First-principles data

(11-20)-oriented wurtzite MgSe surface, 4.2 Å film | DFT (PBEsol) | calculated minimum vertical band gap: 3.212 eV; vs measured: bulk MgSe (zinc blende, F-43m): band gap = 4.05 eV (300 K)
Al5InN6 (C2/m) | DFT (PBEsol) | E_form: -1.02 eV per atom
Co2W (Fd-3m) | DFT (PBEsol) | E_form: -0.03 eV per atom
(0001)-oriented Ir2Ni surface (P-3m1), 6.4 Å film | DFT (PBE) | work function Φ: 5.56 eV
CHfNZr (R3m) | DFT (PBE) | density of states within about 0.4 eV of the Fermi energy: 0.240 states/eV per atom
ordered SnS1.5Se0.5 (Cm), sheet, 2 layers | PBE+D3 | calculated band gap: 1.01 eV
(11-20)-oriented AgAsSr surface (P63/mmc), 8.9 Å film | PET-OMat-S (machine-learned potential) | surface energy σ: 0.73 J m⁻²
ordered BeZn0.5Cd0.5Se1.5Te0.5 (Pmm2) | PBE+U | effective mass of electrons: 0.15 m₀
Bi2O2Te (Fmmm) | DFT (PBEsol) | density: 9.647 g/cc | average nearest-neighbor distance ⟨dNN⟩: 2.548 Å | mean Te–neighbor distance (20 nearest neighbors): 3.647 Å
(11-20)-oriented InNiSbZn surface (P3m1), 6.4 Å film | DFT-LDA (remark: doubtful: it includes the strain energy of another functional's geometry) | surface energy σ: 1.07 J m⁻²
Nb2AlC MAX phase (P63/mmc), Zn substituting for Al, 1 in 8 | DFT (PBE) | density of states within about 0.4 eV of the Fermi energy: 0.386 states/eV per atom
(11-20)-oriented EuGe2-type CaSi2 surface (P-3m1), 9.7 Å film | DFT (PBE) | density of states within about 0.2 eV of the Fermi energy: 0.264 states/eV per atom